{"compound": "hexagonal Y-Ni-Ag-In compound Y3NiAg2In3", "space_group": "P-62m", "method": "r²SCAN", "position of the reflectivity dip [nm]": 420, "reflectivity at the dip [%]": 44}
{"compound": "CuPtS4", "space_group": "C2/c", "method": "r²SCAN+rVV10", "formation energy from the elements [eV/atom]": -0.18}
{"compound": "orthorhombic CdH2SBr2", "space_group": "Cmc21", "method": "r²SCAN+rVV10", "EFG Vzz (S) [×10²¹ V/m²]": -14.2, "EFG asymmetry parameter η at the S site": 0.88, "absolute value of eQV_zz/h at the sulfur nucleus [MHz]": 23.8, "max. NQR freq. (S) [MHz]": 13.4, "EFG Vzz (Br) [×10²¹ V/m²]": -18.5, "EFG asymmetry parameter η at the Br site": 0.24}
{"compound": "triclinic C14H18Cl2N6O6", "space_group": "P-1", "method": "r²SCAN+rVV10", "[101] hole mass [m₀]": 2.7, "mh* (25° from a*) [m₀]": 3.9, "mh* (⊥ ac plane) [m₀]": 46}
{"compound": "tetragonal La8Ge5Sb", "space_group": "I-4", "method": "r²SCAN", "EFG Vzz (Sb) [×10²¹ V/m²]": 6.33, "EFG asymmetry parameter η at the Sb site": 0.00, "absolute value of eQV_zz/h at the antimony nucleus [MHz]": 83.1, "max. NQR freq. (Sb) [MHz]": 24.9}
{"compound": "monoclinic C10H10K2O8S2", "space_group": "P21/c", "method": "r²SCAN+rVV10", "absolute value of eQV_zz/h at the sulfur nucleus [MHz]": 2.18, "max. NQR freq. (S) [MHz]": 1.10}
{"compound": "hexagonal Hf2Ge (hafnium germanide)", "space_group": "P-62m", "method": "r²SCAN", "formation energy from the elements [eV/atom]": -0.67}
{"compound": "SrMnF6", "space_group": "Fm-3m", "method": "r²SCAN+U", "total magnetic moment per atom [Bohr magnetons per atom]": 0.00}
{"compound": "monoclinic Cu2O(SeO4)", "space_group": "C2/m", "method": "r²SCAN shifted to the HSE06 gap", "refractive index n (λ → ∞)": 1.98, "optical permittivity ε_opt": 3.91, "refractive index at a wavelength of 589 nm": 2.07, "long-wavelength birefringence": 0.117, "refractive-index anisotropy at 589 nm": 0.140, "Abbe value": 13}
{"compound": "La8CoRu2", "space_group": "C2/m", "method": "r²SCAN", "volume [Å^3/atom]": 32.0}
{"compound": "monoclinic BaYCo4O7 (barium yttrium cobalt oxide)", "space_group": "Cc", "method": "r²SCAN+U", "E_above_hull [meV atom⁻¹]": 6, "theoretical density [g/cc]": 5.38}
{"compound": "monoclinic ordered Ba1.5Ca0.5Ag", "space_group": "C2/m", "method": "r²SCAN", "volume [Å^3/atom]": 43.7}
{"compound": "orthorhombic Ca3In2O6 (calcium indium oxide)", "space_group": "Pmc21", "method": "r²SCAN", "electron effective mass for density of states calculations [m₀]": 0.37, "effective density of states for electrons at room temperature [cm^-3]": 5.8e+18, "energy separation between the two lowest conduction bands [eV]": 0.54, "effective mass of a hole (m*h) [m₀]": 4.1, "hole DOS effective mass [m₀]": 6.9, "effective density of states in the valence band at room temperature [cm^-3]": 4.5e+20}
{"compound": "monoclinic Sr-Pd-In compound Sr2Pd6In", "space_group": "C2/m", "method": "r²SCAN", "shortest Pd–In bond length [Å]": 2.65, "shortest Sr–Pd bond length [Å]": 3.05}
{"compound": "monoclinic SrCuMnS3 (strontium copper manganese sulfide)", "space_group": "P21/m", "method": "r²SCAN", "absolute value of eQV_zz/h at the copper nucleus [MHz]": 8.69, "max. NQR freq. (Cu) [MHz]": 4.70, "EFG Vzz (Mn) [×10²¹ V/m²]": 1.64, "EFG asymmetry parameter η at the Mn site": 0.31, "absolute value of eQV_zz/h at the manganese nucleus [MHz]": 13.1, "max. NQR freq. (Mn) [MHz]": 3.86}
{"compound": "trigonal LiPbNpCl6 (lithium lead neptunium chloride)", "space_group": "P-31c", "method": "r²SCAN+U", "EFG Vzz (Li) [×10²¹ V/m²]": -0.022, "EFG asymmetry parameter η at the Li site": 0.00, "absolute value of eQV_zz/h at the lithium nucleus [MHz]": 0.022, "max. NQR freq. (Li) [MHz]": 0.011, "EFG Vzz (Pb) [×10²¹ V/m²]": -0.32, "EFG asymmetry parameter η at the Pb site": 0.00}